Computed values

Ba<sub>2</sub>BiInTe<sub>5</sub> [Cmc2<sub>1</sub>] by r2SCAN+rVV10 → atomic volume 36.8 Å^3/atom
FO<sub>2</sub>Tl<sub>2</sub> [C2/m] by r2SCAN+rVV10 → net magnetic moment μ 0.00 μB/atom
ZrSnN2 [R3m] by r²SCAN → calculated density 5.93 g/cm³, energy above the lowest-energy combination of other phases 352 meV per atom
B<sub>2</sub>BaC<sub>2</sub> [I4/mcm], spin-unpolarized by r²SCAN → formation energy per atom -0.30 eV per atom